ScNi2B2C in Cmcm; anisotropic Eliashberg theory in r2SCAN; superconducting transition temperature from anisotropic Eliashberg theory in r2SCAN, including any correction for spin-orbit coupling 0.0 K
Sc3MgZr4Tc16 in P3m1, spin-orbit: if heavy; anisotropic Eliashberg theory in r2SCAN; superconducting transition temperature from anisotropic Eliashberg theory in r2SCAN, including any correction for spin-orbit coupling 18.9 K
BaTiNb2N4 in P4/nmm, spin-orbit: if heavy; anisotropic Eliashberg theory in r2SCAN; superconducting transition temperature from anisotropic Eliashberg theory in r2SCAN, including any correction for spin-orbit coupling 4.6 K
Be5Al3B4 in P-43m, spin-orbit: if heavy; anisotropic Eliashberg theory in r2SCAN; superconducting transition temperature from anisotropic Eliashberg theory in r2SCAN, including any correction for spin-orbit coupling 0.0 K
AgO in P4_2/mmc, spin-orbit: if heavy; anisotropic Eliashberg theory in r2SCAN; superconducting transition temperature from anisotropic Eliashberg theory in r2SCAN, including any correction for spin-orbit coupling 12.4 K
ScS in P63/mmc, spin-orbit: if heavy; anisotropic Eliashberg theory in r2SCAN; superconducting transition temperature from anisotropic Eliashberg theory in r2SCAN, including any correction for spin-orbit coupling 2.7 K
Y3InN in Pm-3m; anisotropic Eliashberg theory in r2SCAN; superconducting transition temperature from anisotropic Eliashberg theory in r2SCAN, including any correction for spin-orbit coupling 0.0 K
Zr2Mo3Al in P63/mmc, spin-orbit: if heavy; anisotropic Eliashberg theory in r2SCAN; superconducting transition temperature from anisotropic Eliashberg theory in r2SCAN, including any correction for spin-orbit coupling 2.6 K